Simulation summary

[r2SCAN meta-GGA] GaCuCo2Sc4 (space group No. 166): bulk resistivity times mean free path along the axis where the product is largest = 20.7 ×10⁻¹⁶ Ω m², current spin polarization = 45 %
[r2SCAN meta-GGA] Cu2NiLa8 (space group No. 12): bulk resistivity times mean free path along the axis where the product is largest = 39.4 ×10⁻¹⁶ Ω m²
[r2SCAN meta-GGA] Al10Cr2Mg (space group No. 63): bulk resistivity times mean free path along the axis where the product is largest = 28.3 ×10⁻¹⁶ Ω m², current spin polarization = -30 %
[r2SCAN meta-GGA] V5RbSe8 (space group No. 12): bulk resistivity times mean free path along the axis where the product is largest = 348 ×10⁻¹⁶ Ω m², current spin polarization = 100 %
[r2SCAN meta-GGA] Sc3RhIn2AlGe2 (space group Amm2): bulk resistivity times mean free path along the axis where the product is largest = 31.9 ×10⁻¹⁶ Ω m²
[r2SCAN meta-GGA] Ru2ThGeSi (space group No. 107): bulk resistivity times mean free path along the axis where the product is largest = 21.5 ×10⁻¹⁶ Ω m²
[r2SCAN meta-GGA] Sc4CuC2 (space group Cmcm): bulk resistivity times mean free path along the axis where the product is largest = 73.8 ×10⁻¹⁶ Ω m²
[r²SCAN+rVV10] La6SbTe3S2 (space group No. 12): bulk resistivity times mean free path along the axis where the product is largest = 44.4 ×10⁻¹⁶ Ω m²
[r2SCAN meta-GGA] Ni9Sc5Si7 (space group No. 174): bulk resistivity times mean free path along the axis where the product is largest = 61.6 ×10⁻¹⁶ Ω m²
[r2SCAN meta-GGA] hexagonal Laves phase Os2Tm: bulk resistivity times mean free path along the axis where the product is largest = 14.9 ×10⁻¹⁶ Ω m²
[r2SCAN meta-GGA] Ga2Pd4La3 (space group No. 12): bulk resistivity times mean free path along the axis where the product is largest = 30.7 ×10⁻¹⁶ Ω m²
[r2SCAN meta-GGA] InPd5Ca2 (space group No. 139): bulk resistivity times mean free path along the axis where the product is largest = 24.8 ×10⁻¹⁶ Ω m²
[r2SCAN meta-GGA] Ni7AlSn2As2 (space group I4/mmm): bulk resistivity times mean free path along the axis where the product is largest = 32.9 ×10⁻¹⁶ Ω m²
[r2SCAN meta-GGA] Ga3PdCa2 (space group No. 194): bulk resistivity times mean free path along the axis where the product is largest = 18.8 ×10⁻¹⁶ Ω m²
[r2SCAN meta-GGA] SrCa2Ir (space group Pnma): bulk resistivity times mean free path along the axis where the product is largest = 47.4 ×10⁻¹⁶ Ω m²
[r2SCAN meta-GGA] ZnAg5Y6 (space group No. 65): bulk resistivity times mean free path along the axis where the product is largest = 17.9 ×10⁻¹⁶ Ω m²
[r2SCAN meta-GGA] OsAgCa2O6 (space group No. 146): bulk resistivity times mean free path along the axis where the product is largest = 146 ×10⁻¹⁶ Ω m², current spin polarization = 100 %
[r²SCAN+rVV10] RuI2Br (space group Amm2): bulk resistivity times mean free path along the axis where the product is largest = 873 ×10⁻¹⁶ Ω m²
[r2SCAN meta-GGA] BiPd3Se (space group No. 74): bulk resistivity times mean free path along the axis where the product is largest = 19.6 ×10⁻¹⁶ Ω m²
[r2SCAN meta-GGA] AgPdTi (space group No. 107): bulk resistivity times mean free path along the axis where the product is largest = 17.9 ×10⁻¹⁶ Ω m²
[r2SCAN meta-GGA] CuHfSi (space group No. 139): bulk resistivity times mean free path along the axis where the product is largest = 18.6 ×10⁻¹⁶ Ω m²
[r2SCAN meta-GGA] NiScC2 (space group No. 129): bulk resistivity times mean free path along the axis where the product is largest = 13.9 ×10⁻¹⁶ Ω m²
[r2SCAN meta-GGA] Ba6O3NF2 (space group C2/m): bulk resistivity times mean free path along the axis where the product is largest = 42.8 ×10⁻¹⁶ Ω m²
[r2SCAN meta-GGA] La2AgAl2 (space group C2/m): bulk resistivity times mean free path along the axis where the product is largest = 29.6 ×10⁻¹⁶ Ω m²
[r2SCAN meta-GGA] Al11IrSr (space group No. 12): bulk resistivity times mean free path along the axis where the product is largest = 20.6 ×10⁻¹⁶ Ω m²
[r2SCAN meta-GGA] Cu10HfLa (space group No. 47): bulk resistivity times mean free path along the axis where the product is largest = 15.4 ×10⁻¹⁶ Ω m²
[r2SCAN meta-GGA] La3P2O (space group No. 62): bulk resistivity times mean free path along the axis where the product is largest = 68.0 ×10⁻¹⁶ Ω m²
[r²SCAN+rVV10] Ta2IrSe6 (space group C2/m): bulk resistivity times mean free path along the axis where the product is largest = 960 ×10⁻¹⁶ Ω m²
[r2SCAN meta-GGA] Al3Zn2Ba4 (space group No. 12): bulk resistivity times mean free path along the axis where the product is largest = 52.1 ×10⁻¹⁶ Ω m²
[r²SCAN+rVV10] SbTe3 (space group No. 47): bulk resistivity times mean free path along the axis where the product is largest = 13.3 ×10⁻¹⁶ Ω m²
[r2SCAN meta-GGA] Sr2AgZn4In3 (space group P-4m2): bulk resistivity times mean free path along the axis where the product is largest = 20.9 ×10⁻¹⁶ Ω m²
[r2SCAN meta-GGA] Zn5AgCa (space group No. 62): bulk resistivity times mean free path along the axis where the product is largest = 33.5 ×10⁻¹⁶ Ω m²